## Zr6BCl14 [Cmce, no. 64]
r²SCAN results
electron effective mass along a: 37 m_e
m_e*[001]: 39 m_e

## Y2NiIr [Amm2, no. 38]
r²SCAN results
V_zz at the Ir nucleus: 15.0 ×10²¹ V/m²
EFG asymmetry (Ir): 0.52

## TaTe5 [Cmcm]
r²SCAN+rVV10 results
elastic constant C12: -0.3 GPa

## half-Heusler ZrRuSb, Va_Zr[0], Zr-rich conditions
r²SCAN results
E_f (unrelaxed): 3.24 eV

## Pd7AuSe2 [I4/mmm, no. 139]
r²SCAN results
V_zz at the Au nucleus: 0.87 ×10²¹ V/m²
EFG asymmetry (Au): 0.00
magnitude of the Au quadrupole coupling constant: 11.5 MHz
highest NQR transition frequency for Au: 5.74 MHz

## AlGaN2 (0001)/ErH2 interface
r²SCAN results
interfacial energy per unit area (γ_int): 0.81 J/m^2

## CeYCu2O2Se2 [P4mm]
r²SCAN results
n(Cu 3d) per atom summed over filled states: 9.8
occupied Cu 3d band center relative to the valence band maximum: -3.14 eV
n(O 2p) per atom summed over filled states: 4.8
occupied O 2p band center relative to the valence band maximum: -5.02 eV
n(Se 4p) per atom summed over filled states: 4.9
occupied Se 4p band center relative to the valence band maximum: -4.69 eV

## K2MnSe2 [Ibam, no. 72]
r²SCAN + spin-orbit coupling results
Mn orbital moment for magnetization along the b axis: 0.017 μ_B
orbital magnetic moment of manganese with spins along the a axis: 0.017 μ_B

## PdIrTeO6 [P-31c, no. 163], Va_Ir[0], Ir-rich conditions
r²SCAN results
remark: ends as Pd on Ir's site beside a vacancy of Pd
energy of formation: 2.34 eV

## Nb2MoO8 [P1, no. 1], O_i
r²SCAN with HSE06 band edges results
(0/2−) defect level below the bottom of the conduction band: 1.11 eV

## Ba2GaNbO6 [Fm-3m, no. 225], W_Nb
r²SCAN with HSE06 band edges results
(+/0) defect level above the top of the valence band: 3.98 eV
(+/0) defect level below the bottom of the conduction band: 0.83 eV
(0/−) defect level above the top of the valence band: 4.33 eV
(0/−) defect level below the bottom of the conduction band: 0.48 eV
(−/2−) defect level above the top of the valence band: 4.57 eV
(−/2−) defect level below the bottom of the conduction band: 0.24 eV

## Ba2In [I4/mmm, no. 139]
r²SCAN results
V_zz at the Ba nucleus: 2.69 ×10²¹ V/m²
EFG asymmetry (Ba): 0.14
magnitude of the Ba quadrupole coupling constant: 15.4 MHz
highest NQR transition frequency for Ba: 7.71 MHz
V_zz at the In nucleus: -5.15 ×10²¹ V/m²
EFG asymmetry (In): 0.04